DFT results

1. SrZn5 [P6/mmm]: HISS lowest ω_opt(Γ) (< 0 if imaginary) 93.58 cm^-1
2. AgHg2AlTe4 [I-42m]: PBEsol lowest ω_opt(Γ) (< 0 if imaginary) 25.32 cm^-1, isotropic average of the lattice thermal conductivity tensor at 300 K 1.251 W/m-K, κph(300 K) perpendicular to the c axis 1.359 W/m-K, c-axis κ_lat at 300 K 1.035 W/m-K, direction-averaged lattice contribution to the thermal conductivity at 300 K with every element isotopically pure 1.254 W/m-K
3. Ag2PbO2 [C2/c], -2.4% (010) biaxial strain: r2SCAN lowest ω_opt(Γ) (< 0 if imaginary) 33.95 cm^-1, direction-averaged optical dielectric constant 6.883, mean long-wavelength refractive index 2.624
4. Ge13C [I-4m2], +1% (001) biaxial strain: PET-OMAD-S (machine-learned potential) lowest ω_opt(Γ) (< 0 if imaginary) 46.48 cm^-1
5. BeCdO2 [Pmn21]: HSE06 lowest ω_opt(Γ) (< 0 if imaginary) 74.21 cm^-1
6. NbSn2 [I4/mcm]: r2SCAN lowest ω_opt(Γ) (< 0 if imaginary) 84.49 cm^-1
7. Se [C2/m], at 3 GPa: PET-OMat-S+D3(BJ) (machine-learned potential) lowest ω_opt(Γ) (< 0 if imaginary) 27.39 cm^-1
8. LaRuIrP2 [I-4m2]: PET-OMAD-S (machine-learned potential) lowest ω_opt(Γ) (< 0 if imaginary) 77.26 cm^-1
9. TiCo2In [Fm-3m], using the HfCo2In cell parameters: SevenNet-l3i5 (machine-learned potential) lowest ω_opt(Γ) (< 0 if imaginary) 89.59 cm^-1
10. Pd3In [Pm-3m]: rev-vdW-DF2 lowest ω_opt(Γ) (< 0 if imaginary) 120.4 cm^-1
11. NbW3 [Immm], at p = 8 GPa: PBEsol lowest ω_opt(Γ) (< 0 if imaginary) 157.7 cm^-1
12. Na2SrPbI6 [R3]: PBEsol+D3 lowest ω_opt(Γ) (< 0 if imaginary) 25.04 cm^-1
13. Mn2BiS [R-3m]: PBEsol lowest ω_opt(Γ) (< 0 if imaginary) 92.08 cm^-1
14. CsMgZn3As3 [Pmm2]: PBEsol lowest ω_opt(Γ) (< 0 if imaginary) 33.33 cm^-1
15. Sn3SiGe4 [Cm], -1.5% uniaxial strain along [001]: PET-OMat-S (machine-learned potential) lowest ω_opt(Γ) (< 0 if imaginary) 32.39 cm^-1
16. Na2MgSiSe4 [I-42m]: vdW-DF2 lowest ω_opt(Γ) (< 0 if imaginary) 79.29 cm^-1
17. Nb2Mo [I4/mmm]: PET-OMAD-S (machine-learned potential) lowest ω_opt(Γ) (< 0 if imaginary) 171.4 cm^-1
18. GeS2 [P3121], -1.5% (0001) biaxial strain: HISS lowest ω_opt(Γ) (< 0 if imaginary) 66.59 cm^-1
19. ZnInGaSe2STe [P1]: HISS lowest ω_opt(Γ) (< 0 if imaginary) 68.48 cm^-1
20. ordered Cd0.4Zn0.6S0.4Te0.6 [R3m], at p = 1.5 GPa: PBEsol lowest ω_opt(Γ) (< 0 if imaginary) 22.83 cm^-1
21. ordered In0.25Ga0.5Al0.25P [I-4]: PET-OMat-S+D3(BJ) (machine-learned potential) lowest ω_opt(Γ) (< 0 if imaginary) 85.17 cm^-1
22. Zr2PtS4Se2 [P3m1]: rVV10 lowest ω_opt(Γ) (< 0 if imaginary) 23.75 cm^-1
23. Sc2AsTe [P63/mmc], -3% biaxial strain parallel to (0001), zero out-of-plane strain: PET-OMat-S (machine-learned potential) lowest ω_opt(Γ) (< 0 if imaginary) 84.72 cm^-1
24. BaCa3Te4 [P4/mmm]: r2SCAN lowest ω_opt(Γ) (< 0 if imaginary) 36.02 cm^-1
25. W2IrNi [Pmm2]: SOGGA11 (remark: doubtful: differences from other cells or methods may come from unequal k-meshes, smearings or other settings) lowest ω_opt(Γ) (< 0 if imaginary) 86.48 cm^-1
26. CdPbPAs [R3m]: PBEsol (remark: metallic, and in good metals electrons carry most of the heat; the lattice part leaves out scattering by electrons, so may be too high) lowest ω_opt(Γ) (< 0 if imaginary) 37.40 cm^-1, isotropic average of the lattice thermal conductivity tensor at 300 K 8.622 W/m-K, κph(300 K) perpendicular to the c axis 10.05 W/m-K, c-axis κ_lat at 300 K 5.771 W/m-K, direction-averaged lattice contribution to the thermal conductivity at 300 K with every element isotopically pure 8.719 W/m-K
27. MgPt6Al [P4/mmm]: HSE06 lowest ω_opt(Γ) (< 0 if imaginary) 75.56 cm^-1
28. MgCd3SeTe3 [P3m1], +0.75% uniaxial strain along [11-20]: PBEsol lowest ω_opt(Γ) (< 0 if imaginary) 23.82 cm^-1
29. ordered Sn0.375Si0.625 [I-42m]: GFN1-xTB (tight binding) lowest ω_opt(Γ) (< 0 if imaginary) 32.66 cm^-1
30. wurtzite ZnSe [P63mc], -4.5% (10-10) biaxial strain: PBEsol+D3(BJ) lowest ω_opt(Γ) (< 0 if imaginary) 36.74 cm^-1, direction-averaged optical dielectric constant 7.257, mean long-wavelength refractive index 2.694 [experimental value: unstrained ZnSe (F-43m): refractive index = 2.4 (mean value); unstrained ZnSe (phase not stated): electronic permittivity = 5.9 (optical dielectric constant)]
31. Ba3SrZn2As2Sb2 [Pm]: r2SCAN lowest ω_opt(Γ) (< 0 if imaginary) 37.62 cm^-1
32. CsLi2CeCl6 [R-3]: MACE-MPA-0 (machine-learned potential) lowest ω_opt(Γ) (< 0 if imaginary) 41.39 cm^-1